When As substituting for Si at the coincidence interface of tetragonal WSi2(110) with Si-terminated 3C-SiC(111) (one solute atom per 0.71 nm², matched at 4:9 surface cells, rotated by 0.2°, SiC strained by -1.7% and -2.5%) is calculated with RPBE (remark: not checked against measurements; an idealized interface, with no sites tried inside the SiC), the ΔE_seg for the lowest-energy segregation site, bulk WSi2 substitutional reference (negative = attractive) is -1.24 eV.
When Cu replacing W at the (103)[010] STGB in C11b WSi2 (solute coverage of one atom per 1.00 nm²) is calculated with RPBE (remark: not checked against measurements), the ΔE_seg for the lowest-energy segregation site, bulk WSi2 substitutional reference (negative = attractive) is -0.80 eV.
We ran r²SCAN on Si-for-W substitution at the CSL interface of tetragonal WSi2(110) and TiN(111) (Ti-terminated) (one antisite atom per 0.71 nm², 4:9 coincidence of surface cells, 0.2° rotation, TiN strained by 1.2% and 0.4%) (remark: not checked against measurements; an idealized interface, with no sites tried inside the TiN) and found that its ΔE_seg for the lowest-energy segregation site, bulk WSi2 substitutional reference (negative = attractive) is -4.19 eV.